Calculated properties

- Se diffusion along the Σ5(210)[001] STGB in fcc Ag: RPBE (remark: the same calculation in r2SCAN missed its lab check; may depend on the cell's width) E_m of the substitutional Se–Ag vacancy pair along [001] 0.41 eV, E_m of the substitutional Se–Ag vacancy pair along [12̄0] 0.51 eV, barrier to selenium migration by an interstitial or interstitialcy mechanism along [001] 0.39 eV, barrier to selenium migration by an interstitial or interstitialcy mechanism along [12̄0] 0.37 eV